- Be2 Mg1 Te4 Zn1 in Pc: r2SCAN+rVV10 formation energy per atom -0.59 eV atom⁻¹
- perovskite CaTiO3 in Pnma: DFT-PBEsol formation energy per atom -3.25 eV atom⁻¹ [measured: formation enthalpy = -1660.6 kJ/mol (298 K)]
- Co2 Ga1 Sb1 in C2/m: DFT-r2SCAN formation energy per atom -0.03 eV atom⁻¹
- Lu2 O2 Te1 in Pnma: DFT-r2SCAN formation energy per atom -2.96 eV atom⁻¹